First-principles data

[PBEsol] K2PbSnO3 [#5], under biaxial strain of +2% in the (001) plane: longest K–neighbour distance in the first coordination sphere = 3.023 Å, relative change in the (001) interplanar spacing = -1.107 %